DFT results

1. NaAg3HfS4 in Ima2: TPSSh (remark: doubtful: it includes the strain energy of another functional's geometry) total energy with respect to the P-43m-ordered phase 79.32 meV atom⁻¹
2. Au3TaSe4 in P-42m: PBEsol total energy with respect to the P-43m-ordered phase 152.1 meV atom⁻¹
3. ScB3N4 in Amm2, Imm2 order: B3PW91 (remark: doubtful: it includes the strain energy of another functional's geometry) total energy with respect to the P-43m-ordered phase -225.2 meV atom⁻¹